1. α-cristobalite SiO2(101) with 4.9 single Si-OH groups per nm², etch step (*O)3Si(OH) + HF(g) + NH3(g) → (*O)2SiF(OH) + *OH + NH3(g) (HF breaking the Si-O back bond, with NH3 as the proton's relay), 1.63 nm^2 surface supercell: r2SCAN+rVV10 (remark: other bonds change too; the saddle covers only a later part of the step) zero-point correction to the activation barrier (from the adsorbed state) -0.06 eV
2. isolated Re atom on pristine Pnma-NiSi(010) (b < a, c), not restricted to non-reactive adsorption: r2SCAN+rVV10 (remark: this method missed its lab check; it reacts with the surface, and a lower structure may well be missing; the thin slab distorts; the surface is metastable, as it has a lower form) binding energy against the free atom (positive if bound) 7.01 eV
3. decomposition of surface-bound CH3CH2OH to surface-bound CH3CH2O and H on Ir(111) with 2.9 coadsorbed CH2CHCH2 per nm², cell cross-section 1.03 nm^2: harmonic transition-state theory on RPBE//rev-vdW-DF2 (remark: the layer rearranges into a higher form than its reference, and a lower one may exist) log10 of the backward rate constant in s⁻¹ (300 °C, per site at unit coverages) 9.1
4. Ru in P63/mmc, adsorbed atomic I on the (0001) surface, unreconstructed vicinal (01-19) surface, close-packed A-type step (square microfacet), alternating A and B steps, average terrace width 10.5 Å, one I per 8.1 Å of step length: RPBE on rescaled PBEsol geometries (remark: the same calculation in r2SCAN+rVV10 missed its lab check; the binding is too near zero to tell its sign) binding energy to the step (from its best terrace site to its best step site, positive if it gathers at steps) 0.02 eV, change in the step energy per length (on moving the I from the terrace to the step) -2 meV/Å, log10 of the ratio of its best step site's occupancy to its best terrace site's (dilute Boltzmann estimate at 25 °C) 0.3, log10 of the ratio of its best step site's occupancy to its best terrace site's (dilute Boltzmann estimate at 200 °C) 0.2, log10 of the ratio of its best step site's occupancy to its best terrace site's (dilute Boltzmann estimate at 400 °C) 0.1
5. amorphous InGaZnO4, reaction In-O + H2S → In-SH + H-O of one molecule with one In-O bond, at one 2.19 Å bond picked as typical, with the attacked In bonded to 6 O, and the leaving O to 4 In at angles of 108°, 112° and 139° to the bond, with the molecule beside it, before it reacts: r2SCAN+rVV10 (remark: a learned potential made the glass; other bonds change too) distance from the attacked In to the leaving O 2.32 Å, distance from the attacked In to the molecule's S 2.68 Å, distance from the molecule's S to the transferred H 1.38 Å, distance from the leaving O to the transferred H 4.04 Å
6. amorphous In-Ga mixed oxide with a molar In-to-Ga ratio of 1:2, O atom (bonded to 3 In and 1 Ga; 3.75 Å from the defect) at an O vacancy (charge +2; the missing O was bonded to 2 In and 1 Ga; nearest metals Ga at 2.0 Å, In at 2.1 Å, In at 2.5 Å, In at 3.0 Å and In at 3.2 Å): r²SCAN (remark: not checked against measurements; a learned potential made the glass; without the cell's charged background, about 0.2 eV higher per unit of positive charge; with the core hole its sign may differ) initial-state O 1s binding-energy shift (relative to its element's mean in the defect-free film) 0.43 eV, initial-state O 1s binding-energy shift (relative to the same atom without the defect) 0.51 eV
7. AlSb in F-43m, vacancy on Sb's site, 1E20 defects/cc, defect charge +1, free-carrier scattering off: r2SCAN + T-matrix and Boltzmann transport (remark: this method missed its lab check on dopants that give free carriers; the defect's scattering is probably a little low; a lower structure may have been missed; this charge state may not be the stable one) lattice thermal conductivity at 200 K 17.5 W/(m K), lattice thermal conductivity at 400 K 11.4 W/(m K), lattice thermal conductivity at 600 K 8.83 W/(m K)
8. solid Hf(hmds)2(NMe2)Cl, molecular crystal, P21/c symmetry, primitive-cell Z = 8, hypothetical structure with the Zr analogue as template: PBE0-D4//rev-vdW-DF2 (remark: the same calculation in rev-vdW-DF2 missed its lab check on differences between like compounds) static sublimation energy (no vibrations) 111.0 kJ/mol, sublimation enthalpy at 298 K (estimated as the static energy minus 2RT) 106.0 kJ/mol, D4 dispersion part of the static sublimation energy 131.0 kJ/mol
9. T-phase (P42/nmc) ZrO2 (101) film with 6 layers of metal ions and vacuum on both sides, indices referred to a 3.6 × 3.6 × 5.2 Å cell, clean surfaces, 2 Ga substituting for Zr and 1 O vacancy per 45 Å² surface cell, dopants in the second cation layer from the surface: one-shot HSE06 on r2SCAN+rVV10 orbitals and geometries (remark: not checked against measurements) solution energy (taking up β-Ga2O3 and giving off monoclinic ZrO2) 0.513 eV per Ga
10. reaction Rh(MeCp)(chd)* + O* → Rh(chd)* + cyclo[C(CH3)(O)CHCHCHCH]* on Rh(111) precovered with 7.6 O per nm², 1.57 nm² cell, chd: 1,3-cyclohexadiene: harmonic transition-state theory on r2SCAN+rVV10//rev-vdW-DF2 (remark: the same calculation in rev-vdW-DF2 missed its lab check on clean surfaces' barriers; includes a transfer of charge that depends on the cell, and is probably overstated; the layer has a lower arrangement that the search missed; the barrier may be too high, as the path starts above the reactants' lowest state; the layer rearranges into a higher form than its reference, and a lower one may exist; the search may have missed a lower arrangement of the layer; the path may rise further; only an estimate, as no saddle converged; the slab's lower magnetic state isn't used; may be too fast, as any rise to the separated fragments isn't counted) log10 of the forward rate constant in s⁻¹ (200 °C, per site at unit coverages) -4.8, log10 of the forward rate constant in s⁻¹ (300 °C, per site at unit coverages) -2.0, log10 of the forward rate constant in s⁻¹ (400 °C, per site at unit coverages) 0.0
11. rutile TiO2 in P42/mnm, point defect Pt_Ti, charge +1, spin 1/2, about C1 symmetry, nucleus: O with 3 Ti at 1.92 to 2.05 Å, 2.77 Å from the atom with the most spin: DD-PBE0 on HSE06 geometries isotropic ¹⁷O hyperfine coupling a -1.40 MHz, axial ¹⁷O hyperfine coupling b (A∥ = a + 2b) -2.65 MHz, net spin on the atom (in its Voronoi cell) 0.015 electrons
12. a-SiOₓ (x = 1.5, Si44O66 model), one NH3 molecule, bottleneck of one cell, d(center–nearest atom) = 2.77 Å in the unperturbed host, guest–host d_min = 2.32 Å for H···O: r2SCAN on r2SCAN+rVV10 geometries (remark: not checked against measurements; the glass is a bond-switching model; for the intact gas, which may also react with the glass; the gas only turns or shifts at the saddle; one of the path's saddles is unconfirmed, so the barrier may be too low) barrier to permeation (highest point of the easiest path through the glass, relative to the free gas) 0.22 eV, barrier to diffusion (highest point of the easiest path through the glass, relative to the lowest site) 0.71 eV
13. hydroxylated monoclinic HfO2(-111), with 2.3 terminal OH and 2.3 bridging OH per nm², reaction O-ZrCl3* + H2O → O-ZrCl2(OH)* + HCl (co-reactant's ligand exchange; following O-H* + ZrCl4 → O-ZrCl3* + HCl; the grafted Zr is bonded to two O and one OH of the surface), 1.31 nm² cell: r2SCAN+rVV10 (remark: this method missed its lab check on barriers; a higher saddle may lie on the way; the barrier may be largely the molecule's release from another site) activation barrier (from the adsorbed state) 1.69 eV, transition-state energy (relative to the separated reactants) 0.18 eV, reverse barrier (from the adsorbed products) 0.40 eV, overall barrier (largest rise from any state to a later one, desorption included) 1.89 eV
14. amorphous Ga-Zn oxide (Ga:Zn = 1:5), Zn atom (bonded to 4 O at 1.92 to 2.13 Å), defect-free, quenched sample 4: r²SCAN (remark: such values missed their lab check; a learned potential made the glass) quadrupole coupling C_Q of ⁶⁷Zn 20.8 MHz, field-gradient asymmetry η 0.47
15. gaseous SnMeCl, name: chloro(methyl)tin: G0W0@ωB97X-D3(BJ)//ωB97X-D3(BJ) (remark: not checked against measurements) binding energy of occupied level 2 (counted from the highest, with levels of like energy grouped) 11.3 eV, binding energy of occupied level 3 (counted from the highest, with levels of like energy grouped) 11.7 eV, binding energy of occupied level 4 (counted from the highest, with levels of like energy grouped) 14.2 eV, binding energy of occupied level 5 (counted from the highest, with levels of like energy grouped) 15.2 eV, binding energy of occupied level 6 (counted from the highest, with levels of like energy grouped) 22.2 eV, binding energy of occupied level 7 (counted from the highest, with levels of like energy grouped) 24.1 eV
16. amorphous Ta3N5, reaction Ta-N + HCl → Ta-Cl + H-N of one molecule with one Ta-N bond, at one 1.89 Å bond picked for a low transition state, with the attacked Ta bonded to 5 N, and the leaving N to 3 Ta at angles of 93° and 172° to the bond: PBE0-D3(BJ) on r2SCAN+rVV10 geometries (remark: the same calculation in r2SCAN+rVV10 missed its lab check on reaction energies; a learned potential made the glass; other bonds change too; the search is unsure in glasses with a metal; the molecule splits at another bond first; the attacked bond doesn't fully break) reaction energy (from the free gas and the empty glass, negative if favourable) -0.08 eV
17. a bilayer of GaSe-type GaInSe2 (Se-Ga-In-Se from the bottom) on GaSe-type GaInSe2 (Se-In-Ga-Se from the bottom) sliding from AbbA BaaB to AbbA CbbC stacking, sites lettered from the bottom, anions in capitals: r2SCAN+rVV10 (remark: not checked against measurements; rough, as the fitted sliding curve is poor) sliding barrier (out of AbbA CbbC stacking) 17.83 meV per unit cell, sliding barrier per area (out of AbbA CbbC stacking) 1.373 meV/Å², sliding barrier (out of AbbA BaaB stacking) 16.08 meV per unit cell
18. wurtzite ZnO in P63mc, In_Zn–Ag_Zn pair, charge +1, spin 1/2, about C1 symmetry, nucleus: Ag with 4 O at 2.06 to 2.38 Å, part of the defect and with the most spin: r2SCAN on HSE06 geometries net spin on the atom (in its Voronoi cell) 0.373 electrons
19. magnesium and tungsten co-doped GaN, hexagonal BN-like polymorph with planarity enforced, 37.5% and 12.5% of cation sites respectively, fully relaxed, single Ga24Mg18W6N48 SQS: r2SCAN+rVV10 (remark: not checked against measurements; an electronic state is unsure) energy relative to the wurtzite phase 117.4 meV per formula unit
20. Si on C's site near the interface of nitrided SiO2 on the polar faces of 4H-SiC, 3.1 Å into the 4H-SiC from interface 2, the C face, (000-1), of 4H-SiC against nitrided SiO2, at a site bonded to 4 Si: HSE06 (remark: one site in one model; a metastable level; includes a wider rearrangement of the stack; not converged with the cell's size; a broken-symmetry spin state; this method missed its lab check) transition level above valence band of 4H-SiC (+3/+2) 0.35 eV, transition level below conduction band of 4H-SiC (+3/+2) 2.78 eV, transition level above valence band of amorphous SiO2 (+3/+2) 2.66 eV, transition level below conduction band of amorphous SiO2 (+3/+2) 4.81 eV
21. corundum (Al2O3), point defect Ir_Al, charge -2, spin 1, about C3 symmetry, nucleus: Ir with 6 O at 2.13 to 2.32 Å, part of the defect and with the most spin: HSE06 (remark: transition-metal guests' couplings missed their lab check; this charge is never the stable one; much of the isotropic part may be the PAW potential's error; the PAW potential made test molecules' isotropic parts too large; the orbital term is left out, and may be large; the isotropic part lacks core polarization; in a test radical the isotropic part was over 25% off the all-electron value) isotropic ¹⁹³Ir hyperfine coupling a -137 MHz
22. Zn2SnO4 in P4122, interstitial C: DD-RSH-CAM (remark: a lower state may be missing; the host's gap may be too wide; this method missed its lab check) transition level above valence band (+4/+2) 3.29 eV, transition level below conduction band (+4/+2) 1.49 eV, transition level above valence band (+2/0) 4.24 eV, transition level below conduction band (+2/0) 0.54 eV
23. fluorinated monoclinic ZrO2(-111), with 18.0 F per nm², ligand transfer F* + AlCl2(CH3) → Cl* + AlFCl(CH3), which hands Cl to a top Zr atom (originally bonded to 5 F and 3 O), 1.33 nm² cell: r2SCAN+rVV10 (remark: this method missed its lab check on barriers; a higher saddle may lie on the way; the barrier may be largely the molecule's release from another site; the starting site has a lower form; the surface is metastable, as it has a lower form) activation barrier (from the adsorbed state) 0.50 eV, transition-state energy (relative to the separated reactants) -0.92 eV, reverse barrier (from the adsorbed products) 0.55 eV
24. gaseous ZrCl4(py), name: tetrachloro(pyridine)zirconium: binary-encounter-Bethe (BEB) theory on G0W0 levels//ωB97X-D3(BJ) (remark: not checked against measurements) peak total electron-impact ionization cross section 31.0 Å², electron energy at the peak of the ionization cross section 71 eV
25. acetic acid adsorbed on TiN(111), with a full layer of F in the places of the next N, adsorbed as the whole molecule, 1.08 per square nanometre: r2SCAN+rVV10 (remark: an idealized termination) shortest nonbonded distance from adsorbate C to surface F 2.74 Å, largest change in C-O bond length on adsorption -0.003 Å, largest change in C-H bond length on adsorption 0.002 Å, largest change in O-H bond length on adsorption 0.001 Å
26. nitrogen vacancy with an added fluorine atom near the interface of Al2SiO5 deposited on GaN(0001), 0.8 Å from the Al2SiO5/N-face GaN(000-1) interface (interface 2), on the GaN side: HSE06 (remark: one site in one model; shallow levels aren't counted; includes a wider rearrangement of the stack; its depth differs with its charge) stable charge with the Fermi level at the VBM of GaN 2 e, stable charge with the Fermi level at the CBM of GaN 0.00 e
27. clean β-Si3N4(0001) surface, N atom (in C5H16NSi2; bonded to H and 2 Si, and to Si of the surface; donating an H bond to N) of reacted SiMe3(NHSiMe3) (split into C5H16NSi2 (on N and Si) and CH3 (on Si)), adsorption density 0.67 nm⁻²: r2SCAN ΔSCF on r2SCAN+rVV10 geometries (remark: not checked against measurements; the surface is metastable, as it has a lower form; other products may be lower) core-level N 1s binding-energy shift (relative to N bonded to H and 2 Si in gaseous SiMe3(NHSiMe3)) 1.41 eV, initial-state part of the N 1s shift (relative to N bonded to H and 2 Si in gaseous SiMe3(NHSiMe3)) 2.92 eV, final-state (screening) part of the N 1s shift (relative to N bonded to H and 2 Si in gaseous SiMe3(NHSiMe3)) -1.51 eV
28. one Cd atom on free-standing monolayer 1H-MoTe2 with O in place of one Te of the upper face, where it lands from above: r2SCAN+rVV10 Bader charge of Cd 0.20 e, Hirshfeld moment of Cd 0.00 μB, net spin moment 0.0 μB, shortest Cd-O distance 2.53 Å
29. Hf0.25Zr0.75O2 with the monoclinic P21/c structure, Ga acceptors on 12.5% of the cation sublattice, O-site vacancies (3.12%) providing charge compensation, fully relaxed, single Zr21Hf7Ga4O62 SQS: r²SCAN (remark: not checked against measurements) shortest edge of the pseudocubic cell 5.123 Å, middle edge of the pseudocubic cell 5.166 Å, longest edge of the pseudocubic cell 5.316 Å
30. the aqueous cleavage of the Si-Ge bond of SiH2(OH)-GeH3 (a cluster model of SiGe) by NH2O⁻, 3 further explicit waters, etchant at 1 mol/L, associative path: ωB97M-V/SMD//B3LYP-D4 (remark: this method missed its lab check) Gibbs energy of the reactant complex relative to the separated reactants (25 °C) -16.4 kJ/mol, Gibbs energy of the first transition state relative to the separated reactants (Si-O forms and H transfer, 25 °C) 14.2 kJ/mol, Gibbs energy of the first intermediate relative to the separated reactants (adduct, 25 °C) -16.6 kJ/mol, Gibbs energy of the second transition state relative to the separated reactants (Si-Ge breaks, 25 °C) -12.3 kJ/mol, Gibbs energy of the second intermediate relative to the separated reactants (with the bond broken and a new group on the center, 25 °C) -31.8 kJ/mol, Gibbs energy of the third transition state relative to the separated reactants (H transfer, 25 °C) -17.4 kJ/mol
31. 4H-SiC, O_i–Si_C pair, h configuration on the C sublattice, M(q = +2) = 0 μ_B, M(q = +1) = 1 μ_B, with the q = +1 state metastable: DD-r2SCAN (remark: one charge is never the lowest (negative U)) mass-weighted displacement ΔQ between the charge states (+2/+1) 4.15 amu^½ Å, largest displacement of an atom between the charge states (+2/+1) 0.55 Å
32. A-La2O3, Va_O–N_O pair, charge 0, spin 1/2, on the O site with 6 La at a mean 2.73 Å and the O site with 4 La at a mean 2.39 Å, about Cs symmetry, nucleus: La with 6 O at 2.30 to 2.71 Å, 3.91 Å from the atom with the most spin, mean of 2 alike: PBEsol on HSE06 geometries (remark: the isotropic part lacks core polarization) isotropic ¹³⁹La hyperfine coupling a 154 MHz, axial ¹³⁹La hyperfine coupling b (A∥ = a + 2b) 22.2 MHz